1. Li4Mo3O8 in C2, No. 5: r2SCAN+U calculated electronic band gap 1.42 eV
2. Ba8Mn8O23 in Cm, No. 8: r2SCAN+U calculated minimum vertical gap between the valence and conduction bands 1.38 eV
3. VPt4 in Cmmm, No. 65, (100) surface plane: r²SCAN work function φ 5.10 eV
4. vanadium(IV) oxide(B): r²SCAN shear modulus μ 65 GPa, elastic modulus (E) 173 GPa
5. rock-salt NaCl in Fm-3m: GW (G0W0@r2SCAN) calculated electronic band gap 8.62 eV [expt.: band gap = 8.5 eV (NaCl type)]
6. Mn3Ni9Ga4 in P4/mmm, No. 123: r²SCAN mean atomic volume 11.8 Å3/atom
7. PrPt3In2 in Pnma, No. 62: r²SCAN mean atomic volume 20.0 Å3/atom
8. calcium selenite (CaSeO3) in P2_1/c, No. 14: r²SCAN bulk modulus 62 GPa
9. SbAsSe3 in P2_1/c, No. 14: diffusion Monte Carlo on cohesion (with LDA's fixed nodes) DMC atomization energy per atom 2.83 eV atom⁻¹
10. Sr2PtB10 in Pbam: r²SCAN mean atomic volume 11.0 Å3/atom
11. w-aluminium nitride: HSE06 calculated electronic band gap 5.60 eV [expt.: band gap = 6.2 eV (adamantine, 300 K)]
12. orthorhombic lithium magnesium nitride: diffusion Monte Carlo on cohesion (with LDA's fixed nodes, against r2SCAN) DMC correction to the cohesive energy -0.05 eV atom⁻¹
13. Th2Al2C3 in Pnnm, No. 58, (210) surface plane: r²SCAN work function φ 3.18 eV
14. Fe8Al in I4/mmm, No. 139: r²SCAN formation energy from the elements -0.06 eV atom⁻¹
15. AgAsF6 in Fm-3m: r²SCAN mean atomic volume 18.1 Å3/atom
16. Sr3TeO4Br2 in Amm2, No. 38: r2SCAN, harmonic min ω_opt(Γ) (r2SCAN, < 0 if imaginary) 57 1/cm, frequency of the top phonon branch at Γ at the r2SCAN level, ignoring LO-TO splitting 646 1/cm, DFT (r2SCAN) frequency of the lowest-lying period-doubling lattice mode (imaginary taken as negative) 16 1/cm, max. imag. phonon freq. (r2SCAN, listed as negative, 0 if none) 0 1/cm, highest phonon frequency calculated with r2SCAN 657 1/cm, mode-averaged phonon frequency ω_avg from the r2SCAN meta-GGA 239 1/cm
17. In2Se3 in Imm2: r2SCAN+rVV10 net magnetic moment μ 0.00 Bohr magnetons per atom
18. LaNiPN in P4/nmm, No. 129: r2SCAN+DMFT at 600 K with a fixed double counting, paramagnetic DMFT gap in the paramagnetic phase 0.0 eV, m*/m_DFT from DMFT 1.11
19. Heusler Pd2MnAl in Fm-3m, No. 225: r²SCAN (remark: the magnetic order is undecided) net magnetic moment μ 1.09 Bohr magnetons per atom
20. SrV3O8 in Cm, No. 8: r²SCAN (remark: the magnetic order is undecided) net magnetic moment μ 0.08 Bohr magnetons per atom
21. CaMgNi4 in F-43m, No. 216: r²SCAN largest atom-resolved magnetic moment 0.40 μB, volume magnetization μ0M 0.19 T, magnitude of the spin polarization at the Fermi level 47 %, ferromagnetic stabilization energy relative to the lowest competing magnetic order 9.4 meV per magnetic atom
22. Sb8Te3 in R-3m, No. 166: r2SCAN+D4 formation energy from the elements -0.05 eV atom⁻¹
23. Y3Ni3Ga8 in Immm, No. 71: r²SCAN calculated electronic band gap 0.00 eV
24. Er3Fe2Si3 in Cmcm, No. 63, (001) surface plane, spin polarisation off: PBEsol γ_surf 1.60 J/m2